{"formula": "aqueous cleavage of the Si-O bond of Si(OPO(OH)2)(OSiH3)2-OSiH3 (a cluster model of SiO2) by HF with H3O⁺", "case": "3 further explicit waters, etchant at 1 mol/L, its parts already together, associative path", "xc": "LC-ωPBE-D3(BJ)/SMD//B3LYP-D4", "remark": "this method missed its lab check", "Gibbs free energy of association of the separated reactants into the reactant complex at 25 °C [kJ mol⁻¹]": 7.1, "activation free energy ΔG‡ from the isolated reactants to TS1 at 25 °C (H transfer with formation of the Si-F bond) [kJ mol⁻¹]": 49.3, "Gibbs free energy at 25 °C of adduct intermediate Int1 referenced to the infinitely separated reactants [kJ mol⁻¹]": 22.7, "Gibbs free energy of the second transition state (H transfer) relative to the separated reactants at 25 °C [kJ mol⁻¹]": 31.9, "free energy of intermediate 2 (an adduct) with respect to the isolated reactants at 25 °C [kJ mol⁻¹]": 22.5, "free energy at 25 °C of the third activated complex (cleavage of the Si-O bond) with the separated reactants taken as zero [kJ mol⁻¹]": 27.3}
{"formula": "diamond cubic Si", "sg": "No. 227", "case": "Cu in an interstitial position complexed with a C substitutional, net spin 1 μB at charge 0 and 0 μB at charge -1, in a metastable form at charge 0", "xc": "DFT-HSE06", "remark": "one charge is never the lowest (negative U); the pair isn't bound at some charges", "generalized coordinate change ΔQ, charge states 0/-1 [amu^½ Å]": 10.16, "largest atomic displacement between the 0 and -1 charge states [angstrom]": 1.12}
{"formula": "the gas-phase dissociative electron attachment e⁻ + TaF3Cl2 → TaF2Cl2 + F⁻", "xc": "B2GP-PLYP-D3(BJ)//ωB97X-D3(BJ)", "remark": "not checked against measurements", "thermochemical threshold at 0 K [eV]": 2.40}
{"formula": "epitaxial Ni lattice-matched in-plane to TiN(111), with a full layer of O at the positions of the next N atoms", "xc": "r²SCAN+rVV10", "ε_∥ vs. own fcc (111) (+ tensile, − compressive) [%]": 21.9}
{"formula": "amorphous InGaZnO4 surface bearing 6.9 OH groups per nm²", "case": "reaction O-H* + O-SiH2(NHtBu)* → (O)2SiH2* + tBuNH2 (later ligand exchange; following O-H* + SiH2(NHtBu)2 → O-SiH2(NHtBu)* + tBuNH2; the grafted Si is bonded to one O of the surface), 1.16 nm² cell", "xc": "r²SCAN+rVV10", "remark": "may be largely strain; one patch of a glass that a learned potential made; other bonds change too", "ΔZPE of reaction (to separated products) [eV]": 0.00}
{"formula": "C15 ZrZn2", "sg": "Fd-3m", "xc": "RPBE//rev-vdW-DF2", "remark": "not checked against measurements", "ΔE_f [eV/atom]": -0.29, "measured": "formation enthalpy -148 kJ/mol (298 K)"}
{"formula": "amorphous SiO2 with 4.1 OH per nm², carrying the product of Ru(chd)(CO)3 → Ru(chd)(CO)2* + CO", "case": "reaction Ru(chd)(CO)2* + H2 → RuH(CO)2(chd·H)*, 1.45 nm² cell", "xc": "r²SCAN+rVV10", "remark": "one patch of a glass that a learned potential made; the precursor's own reaction is doubtful; the slab has a lower form", "length of the new H-C bond in the product [angstrom]": 1.09, "length of the new Ru-H bond in the product [angstrom]": 1.65}
{"formula": "CO adsorbate layer on the Si termination of ZrSi2(021) (axis convention c < a < b)", "case": "0.92 nm² cell", "xc": "harmonic free energies on RPBE//rev-vdW-DF2", "remark": "not checked against measurements; rough, and ignores reactions", "equilibrium adsorbate coverage at 200 °C, p(CO) = 10 Pa [per nm²]": 0.0, "equilibrium adsorbate coverage at 300 °C, p(CO) = 10 Pa [per nm²]": 0.0, "equilibrium adsorbate coverage at 400 °C, p(CO) = 10 Pa [per nm²]": 0.0}
{"formula": "β-ZrF4(100) slab", "case": "ligand transfer F* + GeCl4 → Cl* + GeFCl3, which hands Cl to a top Zr atom (originally bonded to 6 F), 1.54 nm² cell", "xc": "rev-vdW-DF2//r²SCAN+rVV10", "remark": "not checked against measurements", "adsorption energy before reaction (negative if bound) [eV]": -0.37, "ΔE (separated reactants → separated products) [eV]": 0.39, "energy change from the separated reactants to the products as adsorbed, desorption not included [eV]": 0.00, "desorption energy (E_des) of the gas-phase product [eV]": 0.40}
{"formula": "Si0.5Ge0.5(100)(2×1) surface with one hydrogen atom bonded to each end of every dimer", "case": "O atom (in CO; bonded to C) of reacted CO (inserted into a surface Ge-Si bond), coverage 0.82 per nm²", "xc": "PBEsol ΔSCF on r²SCAN+rVV10 geometries", "remark": "one random arrangement of the alloy; other products may be lower; less sure, as electrons probably drifted into a level that the hole pulls down", "O 1s core-level binding energy (CLBE, from the surface's pre-adsorption vacuum level, aligned to one measured peak) [eV]": 535.65}
{"formula": "Y on the Zr sublattice paired with a missing O atom at the 180° ferroelectric domain wall on (010) in polar orthorhombic (Pca2₁) ZrO2", "case": "with the tetragonal pattern reversed and the polar layers in register, which is locally Pbca, charge +1, defect at (0, 0, 0) and (0.25, -0.25, -0.25) of the non-polar parent's cell, 3-fold O site, one defect per 54 Å² of wall", "xc": "PBEsol on r²SCAN+rVV10 geometries", "remark": "not checked against measurements; the defect partly reverses its neighbours; the defect changes its form as the wall passes; a layer can be half reversed, so the wall's places are only nominal; uncorrected for its images' field, which can attract the wall", "trapping energy of the defect at the domain wall, positive if attractive [eV]": -0.057}
{"formula": "LaSi2", "sg": "No. 141", "case": "Cl substituting for Si in an off-center position", "xc": "LAK + defect scattering theory", "remark": "not checked against measurements", "orientationally averaged specific residual resistivity (dilute limit) [μΩ cm per at.%]": 27.9}
{"formula": "hydroxylated α-Al2O3(0001) (15.3 bridging OH/nm²)", "case": "band of the antisymmetric C-H stretch of CH3 bonded to O (5 modes per cell) at the reacting site after the step O-H* + Hf(OMe)4 → O-Hf(OMe)3* + MeOH, 1.4 nm² cell", "xc": "r²SCAN+rVV10", "remark": "the product may have lower forms", "mean bond length ⟨r⟩ of the stretching bonds [angstrom]": 1.098, "interatomic force constant along the bond axis, from the Cartesian Hessian [eV/Å²]": 28.1}
{"formula": "Hf0.5Zr0.5O2 (polar orthorhombic Pca2₁) doped with La on 6.25% of the cation sublattice and charge-balanced by vacancies on 1.56% of O sites", "case": "(001) film at -3% biaxial strain, one quasi-random Hf15Zr15La2O63 cell, uniform polarization reversal with oxygen crossing the cation planes, through Pbcm", "xc": "r²SCAN+rVV10", "remark": "not checked against measurements", "switching barrier E_b [meV per formula unit]": 105.5, "energy difference between the reversed and initial states at fixed dopant positions [meV per formula unit]": 6.0, "spontaneous polarization P_s (half the switched charge along c) [μC cm⁻²]": 62.5}
{"formula": "electron ionization of gaseous GeBr with loss of a neutral bromine atom to leave Ge⁺ + 2e⁻", "xc": "r²SCAN-D4//ωB97X-D3(BJ)", "remark": "not checked against measurements", "thermochemical threshold at 0 K [eV]": 11.61}
{"formula": "clean Si(001)-2×1 with a single C atom immediately beneath the site", "case": "reaction Si2H6(g) → Si2H5* + H* (dissociative adsorption) at the two atoms of one dimer (bare Si and bare Si), 2.36 nm² cell", "xc": "r²SCAN+rVV10", "remark": "not checked against measurements", "adsorption energy before reaction (negative if bound) [eV]": -0.59, "energy of the product relative to the separated reactants [eV]": -2.51}